Simulation summary

LAK on r2SCAN geometries predicts that a Ga atom (bonded to 5 O; to 4 O without the defect; 3.81 Å from the defect) at an O vacancy holding two H (charge +2; as one H on metal and a hydroxyl; the missing O was bonded to 1 In, 1 Ga and 2 Zn; nearest metals Ga at 1.8 Å, Zn at 2.1 Å, In at 2.3 Å, Zn at 2.5 Å and Zn at 3.3 Å) in amorphous InGaZnO4 (cooled at 270 K/ps) (remark: such values missed their lab check; a learned potential made the glass) has a quadrupole interaction constant C_Q of the ⁷¹Ga nucleus of -11.6 MHz.